First-principles data

Formula  Symmetry  System  Method  Remark  ΔE<sub>f</sub> [eV]
Sn<sub>2</sub>Hf<sub>3</sub>S<sub>3</sub>Se<sub>7</sub>  P3m1, trigonal  neutral V<sub>Se</sub> (site 5 of 7), 45-atom host supercell, chemical potentials taken from the elemental phases  BEEF-vdW  doubtful: it includes the strain energy of another functional's geometry  0.9